Calculated properties

Within HSE06 on r²SCAN+rVV10 geometries, 180° domain wall on (010) in ferroelectric orthorhombic Pca2_1 HfO₂ with Sr substituted for Hf at the wall (defect of charge -2 at (0, 0, 0) in paraelectric parent coordinates, one per 53 Å² of Pbca-like wall, tetragonal pattern inverted, polar layers unshifted, oxygen traversing the cation plane as the wall advances) (remark: not checked against measurements; uncorrected for its images' field, which can attract the wall) is found to have an Eb (wall step through the defect, easier direction) of 0.968 eV, a domain-wall step barrier through the defect, harder direction of 1.036 eV, an overall DW propagation barrier across the defect site (easier direction) of 1.074 eV and an overall energy barrier for the domain wall to pass the defect, harder direction of 1.184 eV.
A S_O center in indium gallium zinc oxide (InGaZnO₄) (P2/m) (cation-ordered structure, O site coordinated by 3 In + 1 Zn (mean distance 2.12 Å), total magnetic moment 0 μB for q = +4 and 1 μB for q = +3) was studied in r²SCAN + one-dimensional multiphonon theory with HSE06 coupling (remark: it has rearranged away from the named sites; one charge is never the lowest (negative U); an unsure charge correction; one vibration describes it poorly; from an extrapolated curve; other routes probably dominate; such values missed their lab check badly, and real capture can be far faster), where its direct non-radiative multiphonon capture cross-section for electrons at room temperature, defect initially in charge state +4 equals 3.5e-16 cm².